Calculated properties

Q: What does DFT-PBEsol give for Hg$_{3}$O$_{14}$V$_{4}$Zn in C2, monoclinic?
A: The formation energy is -1.8 eV atom⁻¹.

Q: What does DFT-HSE06 give for AgHfPd$_{2}$ in P4/mmm, tetragonal (remark: doubtful: it includes the strain energy of another functional's geometry)?
A: The formation energy is -0.7 eV atom⁻¹.

Q: What does DFT-PBEsol give for Br$_{3}$Cl$_{2}$Cs$_{2}$OW in Fmm2, orthorhombic?
A: The formation energy is -1.6 eV atom⁻¹.

Task: estimate the DFT (LDA) result for As$_{5}$PSc$_{6}$ in C2/m, monoclinic (remark: doubtful: it includes the strain energy of another functional's geometry).
Answer: formation energy -1.5 eV atom⁻¹

As measured, Al5Co2 (P63/mmc) has a formation enthalpy of -70 kcal/mol (hexagonal).
Task: estimate the LAK result for Al$_{5}$Co$_{2}$ in P6$_{3}$/mmc, hexagonal (remark: doubtful: it includes the strain energy of another functional's geometry).
Answer: formation energy -0.3 eV atom⁻¹

Q: What does DFT (LDA) give for GeInNi in F$\bar{4}$3m, cubic (remark: doubtful: it includes the strain energy of another functional's geometry)?
A: The formation energy is -0.1 eV atom⁻¹.

Q: What does r2SCAN+rVV10 give for Co$_{2}$NiRhW$_{2}$ in C2, monoclinic (remark: doubtful: it includes the strain energy of another functional's geometry)?
A: The formation energy is 0.1 eV atom⁻¹.

Task: estimate the PET-OMat-S (machine-learned potential) result for Fe$_{5}$Mn$_{3}$ in R$\bar{3}$m, rhombohedral (remark: not the ground state).
Answer: formation energy 0.1 eV atom⁻¹

Q: What does r2SCAN+rVV10 give for a freestanding sheet of MoS$_{3}$TaTe in P2/m, monoclinic (1 layer)?
A: The formation energy is -0.9 eV atom⁻¹.

Q: What does DFT-HSE06 give for Nb2SnO6 in C2/m?
A: The formation energy is -2.4 eV atom⁻¹.

Task: estimate the DFT-r2SCAN result for IrCoPtAl in P4mm.
Answer: formation energy -0.5 eV atom⁻¹

Q: What does DFT-r2SCAN give for NbO$_{4}$Sc in I4$_{1}$/a, tetragonal?
A: The formation energy is -3.4 eV atom⁻¹.